Simulation summary

Calculations on an isolated pair of neutral Ar and Lu atoms (lowest electronic state found, positive if the Lu end is positive) with scalar-relativistic r2SCAN yield a dipole moment (0.3 Å apart) of -0.55 D, a dipole moment (0.35 Å apart) of -2.81 D, a dipole moment (0.4 Å apart) of -4.70 D, a dipole moment (0.45 Å apart) of -2.74 D, a dipole moment (0.5 Å apart) of -2.40 D and a dipole moment (0.6 Å apart) of -2.01 D.
With scalar-relativistic r2SCAN, we obtain for an isolated pair of neutral Ar and La atoms (lowest electronic state found, positive if the La end is positive) a dipole moment (0.25 Å apart) of -0.72 D, a dipole moment (0.3 Å apart) of 0.71 D, a dipole moment (0.35 Å apart) of -0.41 D, a dipole moment (0.4 Å apart) of -3.28 D, a dipole moment (0.45 Å apart) of -5.15 D and a dipole moment (0.5 Å apart) of -1.07 D.
With scalar-relativistic r2SCAN, we obtain for a pair of neutral He and Sc atoms in vacuum (lowest electronic state found, positive when Sc carries the partial positive charge) a dipole moment (0.25 Å apart) of 0.25 D, a dipole moment (0.3 Å apart) of 0.21 D, a dipole moment (0.35 Å apart) of 0.25 D, a dipole moment (0.4 Å apart) of 0.39 D, a dipole moment (0.45 Å apart) of 0.59 D and a dipole moment (0.5 Å apart) of 0.84 D.
With scalar-relativistic r2SCAN, we obtain for a pair of neutral Mo and Sb atoms in vacuum (lowest electronic state found, positive when Sb carries the partial positive charge) a dipole moment (2.4 Å apart) of -3.17 D.
Calculations on gaseous SbH2(OMe) with PBE0-D3(BJ) yield a dipole moment of 1.08 D, a HOMO energy of -7.66 eV, a theoretical HOMO-LUMO gap of 6.51 eV, a zero-point energy of 144.6 kJ/mol, a standard entropy at 298 K of 309 J/(mol K) and a harmonic wavenumber of the strongest infrared band of 1907 cm-1.
Calculations on gaseous BCl(NMe2)2 with PBE0-D3(BJ) yield a dipole moment of 2.51 D, a HOMO energy of -6.26 eV, a theoretical HOMO-LUMO gap of 5.99 eV, a zero-point energy of 452.8 kJ/mol, a standard entropy at 298 K of 412 J/(mol K) and a harmonic wavenumber of the strongest infrared band of 1582 cm-1.
Calculations on gaseous InMe2(SH) with PBE0-D3(BJ) yield a dipole moment of 2.54 D, a HOMO energy of -7.05 eV, a theoretical HOMO-LUMO gap of 6.05 eV, a zero-point energy of 209.8 kJ/mol, a standard entropy at 298 K of 390 J/(mol K) and a harmonic wavenumber of the strongest infrared band of 745 cm-1.
With scalar-relativistic r2SCAN, we obtain for an isolated pair of neutral B and Rh atoms (lowest electronic state found, positive if the Rh end is positive) a dipole moment (0.9 Å apart) of 1.68 D, a dipole moment (1 Å apart) of 2.46 D, a dipole moment (1.1 Å apart) of 2.80 D, a dipole moment (1.2 Å apart) of 2.98 D, a dipole moment (1.3 Å apart) of 3.08 D and a dipole moment (1.4 Å apart) of 3.13 D.